Calculated properties

TaNb₂C₃ [Amm2] (at the lattice parameters of TaNb₂N₃) was studied in PBEsol, where its N(E) within ~0.2 eV of E_F equals 0.705 states/eV per atom. NbTi₃Si₂Ge₂ [Pmmm] was studied in PBEsol, where its N(E) within ~0.2 eV of E_F equals 0.610 states/eV per atom. PbWS3Se [P3m1] was studied in rev-vdW-DF2, where its N(E) within ~0.2 eV of E_F equals 0.366 states/eV per atom. Within PBEsol, HfTa4C2N3 [R3m] (at 8 GPa) is found to have a N(E) within ~0.2 eV of E_F of 0.285 states/eV per atom. NbWS3Se [P3m1] (-0.8% biaxial strain in the (0001) plane) was studied in optB88-vdW, where its N(E) within ~0.2 eV of E_F equals 0.450 states/eV per atom. Within PBE, Sr₂TiRuO₆ [P4/mmm] (P = 6 GPa) is found to have a N(E) within ~0.2 eV of E_F of 0.334 states/eV per atom. Within PBEsol, Ag2PdSn [Pm] (-1% biaxial strain in the (100) plane) is found to have a N(E) within ~0.2 eV of E_F of 0.352 states/eV per atom, an energy relative to the unstrained structure of 1.639 meV per atom and an average of the two in-plane principal stresses (tension taken as positive) of -1.620 GPa. Within PBE, Ir₃Co₅ [Cmm2] is found to have a N(E) within ~0.2 eV of E_F of 1.382 states/eV per atom, a spin polarization near the Fermi level of -12.12 % and a largest single-site spin moment (m_max) of 1.484 μB. Within PBEsol, AlInP₂ [P4/mmm] is found to have a N(E) within ~0.2 eV of E_F of 0.510 states/eV per atom. TiTaW₆ [Pmmm] was studied in WC, where its N(E) within ~0.2 eV of E_F equals 0.505 states/eV per atom. Within PBEsol, ZrZn₃ [Pm-3m] is found to have a N(E) within ~0.2 eV of E_F of 0.648 states/eV per atom, a mean magnitude of the group velocity on the Fermi surface of 4.343 10⁵ m/s, a Voigt–Reuss–Hill shear modulus of 51.88 GPa, an E_VRH of 134.4 GPa, an elastic stiffness c11 of 146.2 GPa and an elastic stiffness c12 of 90.75 GPa. MoTiCr2N4 [P2/m] was studied in PBEsol, where its N(E) within ~0.2 eV of E_F equals 0.517 states/eV per atom, its spin polarization near the Fermi level equals 17.62 % and its largest single-site spin moment (m_max) equals 2.281 μB. rutile vanadium dioxide was studied in LDA, where its N(E) within ~0.2 eV of E_F equals 0.671 states/eV per atom, its spin polarization near the Fermi level equals 43.36 % and its largest single-site spin moment (m_max) equals 0.835 μB. NiPdSi2 [P21] was studied in LAK, where its N(E) within ~0.2 eV of E_F equals 0.265 states/eV per atom. TiNbN₂ [P4/mmm] ((001) in-plane biaxial strain of -0.8%) was studied in r²SCAN+rVV10, where its N(E) within ~0.2 eV of E_F equals 0.439 states/eV per atom and its mean magnitude of the group velocity on the Fermi surface equals 8.127 10⁵ m/s. Within PBE, Nb6PtAu [Pm-3] (-1.6% biaxial strain in the (001) plane) is found to have a N(E) within ~0.2 eV of E_F of 1.206 states/eV per atom, an energy relative to the unstrained structure of 13.03 meV per atom and an average of the two in-plane principal stresses (tension taken as positive) of -7.188 GPa.